YAG (Y3Al5O12) (Ia-3d), Cu on Y's site by DD-RSH-CAM (remark: this charge state isn't settled) -> nearest-neighbour Cu–O distance, charge state +4 1.92 Å, Cu displacement from the ideal lattice site, charge state +4 0.68 Å, nearest-neighbour Cu–O distance, charge state +3 1.96 Å, Cu displacement from the ideal lattice site, charge state +3 0.77 Å, nearest-neighbour Cu–O distance, charge state +1 1.90 Å, Cu displacement from the ideal lattice site, charge state +1 0.88 Å